DFT results

At the DFT-r2SCAN level, Ba4AgInO in Cmcm shows a magnetic moment at the Ag site of 0.05 μB and a magnetic moment at the In site of -0.07 μB.
According to DFT-r2SCAN, BaPd3P2 in C2/m, No. 12 has an unscreened intraband plasma energy of 2.99 eV, a lowest of the three principal unscreened plasma energies of 2.25 eV, a lowest plasmon frequency of 12.94 eV, a plasmonic quality factor −ε_1/ε_2 at 633 nm of 0.24, an α_s (opaque sample) of 45 % and a visible light transmittance of a 10 nm film of 42 %.
Measurements on ZnTe (F-43m) find a cohesive energy of 2.28 eV per atom (heats of formation). Measurements on ZnTe (cubic, F-43m) find a density of 5.72 g/cm³ (298 K) and a formation enthalpy of -120 kJ/mol. At the r2SCAN+rVV10 level, ZnTe in P63mc, No. 186 shows an energy above the convex hull of 0.0 meV atom⁻¹, an energy of cohesion of 2.63 eV atom⁻¹, a density of 5.70 g/cc and a SOC-corrected formation energy of -0.523 eV atom⁻¹.
According to DFT-r2SCAN, MgTiNiRh in F-43m, No. 216 has a N(E_F) of 0.72 per eV per atom.
At the DFT-r2SCAN level, Y2ScAg3 in P4/mmm, No. 123 shows an Y 4d PDOS at E_F (states/eV/Y atom) of 0.78, a Sc 3d PDOS at E_F (states/eV/Sc atom) of 0.89 and an Ag 4d PDOS at E_F (states/eV/Ag atom) of 0.057.
At the DFT-r2SCAN level, Ba2ScRhO6 in Fm-3m, No. 225 shows an average Bader charge of Ba of 1.58 e, an average Bader charge of Sc of 2.07 e, an average Bader charge of Rh of 1.81 e and an average Bader charge of O of -1.17 e.
Measurements on GeSb4Te7 (amorphous) find an optical gap of 0.5 eV (film, optical transmission). According to r2SCAN + spin-orbit coupling, hexagonal GeSb4Te7 in P-3m1 has a r2SCAN gap with SOC of 0.00 eV.
According to DFT-r2SCAN, VWB2 in Pmc21, No. 26 has a per-atom electron population of the occupied V(3d) states of 3.9, an occupied V 3d band centre relative to E_F of -2.96 eV, a per-atom electron population of the occupied W(5d) states of 4.9, an occupied W 5d band centre relative to E_F of -4.12 eV, a per-atom electron population of the occupied B(2p) states of 2.6 and an occupied B 2p band centre relative to E_F of -5.49 eV.